Calculated properties

Compound & Symmetry & Theory & Result \\
\hline
Y$_6$SbTe$_2$Se$_3$ & #12 & r2SCAN+rVV10 & Y–Se nearest-neighbor distance 2.84 Å; Y–Sb nearest-neighbor distance 3.04 Å; Y–Te nearest-neighbor distance 3.11 Å \\
Li$_2$MgSnBr$_6$ & #146 & r2SCAN+rVV10 & Li–Br nearest-neighbor distance 2.64 Å; Mg–Br nearest-neighbor distance 2.66 Å; Sn–Br nearest-neighbor distance 2.92 Å \\
TaVGe & P-62m & r2SCAN & V–Ge nearest-neighbor distance 2.45 Å; Ta–Ge nearest-neighbor distance 2.69 Å \\
Pt$_5$Bi$_8$I$_3$ & #12 & r2SCAN+rVV10 & Pt–Bi nearest-neighbor distance 2.77 Å; shortest Pt–Pt distance 2.77 Å; Bi–I nearest-neighbor distance 3.47 Å \\
CaMn$_2$(PO$_4$)$_2$ & #15 & r2SCAN+U & P–O nearest-neighbor distance 1.52 Å; Mn–O nearest-neighbor distance 2.03 Å; Ca–O nearest-neighbor distance 2.31 Å \\
Cs$_3$Ag$_2$PbF$_9$ & #164 & r2SCAN & Ag–F nearest-neighbor distance 2.25 Å; Pb–F nearest-neighbor distance 2.29 Å; Cs–F nearest-neighbor distance 3.10 Å \\
SrSn4Se6 & P1 & r2SCAN+rVV10 & Sn–Se nearest-neighbor distance 2.48 Å; Sr–Se nearest-neighbor distance 3.10 Å \\
MnU2O2Se3 & I4/mmm & r2SCAN & U–O nearest-neighbor distance 2.34 Å; Mn–Se nearest-neighbor distance 2.53 Å \\
RbAgPu2Br8 & P2/m & r2SCAN+rVV10 & Ag–Br nearest-neighbor distance 2.79 Å; Pu–Br nearest-neighbor distance 2.81 Å; Rb–Br nearest-neighbor distance 3.24 Å \\
Hf$_2$ZrNi$_4$As$_4$ & #6 & r2SCAN & Ni–As nearest-neighbor distance 2.36 Å; Hf–As nearest-neighbor distance 2.59 Å; Zr–As nearest-neighbor distance 2.74 Å \\
C$_{20}$H$_{30}$Se & #5 & r2SCAN+rVV10 & C–H nearest-neighbor distance 1.09 Å; shortest C–C distance 1.34 Å; C–Se nearest-neighbor distance 1.98 Å \\
SrMgAg$_4$In$_2$ & #166 & r2SCAN & Mg–Ag nearest-neighbor distance 2.70 Å; Ag–In nearest-neighbor distance 2.79 Å; Sr–Ag nearest-neighbor distance 3.33 Å \\
Sc$_3$InO & #8 & r2SCAN & Sc–O nearest-neighbor distance 1.99 Å; Sc–In nearest-neighbor distance 3.13 Å \\
NaPbAlF6 & P-31c & r2SCAN & Al–F nearest-neighbor distance 1.82 Å; Na–F nearest-neighbor distance 2.25 Å; Pb–F nearest-neighbor distance 2.48 Å \\
RbKAl2Sn2 & P4mm & r2SCAN & Al–Sn nearest-neighbor distance 2.84 Å; K–Sn nearest-neighbor distance 3.50 Å; Rb–Sn nearest-neighbor distance 3.59 Å \\
Y3SnB & Pm-3m & r2SCAN & Y–B nearest-neighbor distance 2.51 Å; Y–Sn nearest-neighbor distance 3.55 Å \\